Calculated properties

compound	system	method	remark	total electron-impact ionization cross section at 100 eV [Å²]	total electron-impact ionization cross section at 200 eV [Å²]	total electron-impact ionization cross section at 500 eV [Å²]	total electron-impact ionization cross section at 1000 eV [Å²]
gaseous C2H5Cl	name: chloroethane	binary-encounter-Bethe (BEB) theory on G0W0 levels//ωB97X-D3(BJ)	not checked against measurements	9.06	7.06	4.07	2.45
gaseous ZrCl3(OMe)	name: trichloro(methoxo)zirconium	binary-encounter-Bethe (BEB) theory on G0W0 levels//ωB97X-D3(BJ)	not checked against measurements	18.3	14.4	8.43	5.09
gaseous MoHF4	name: tetrafluorohydridomolybdenum	binary-encounter-Bethe (BEB) theory on G0W0 levels//ωB97X-D3(BJ)	not checked against measurements	9.35	8.53	5.61	3.57
gaseous SiF3(OAc)	name: (acetato)trifluorosilane	binary-encounter-Bethe (BEB) theory on G0W0 levels//ωB97X-D3(BJ)	not checked against measurements	12.6	11.1	7.13	4.48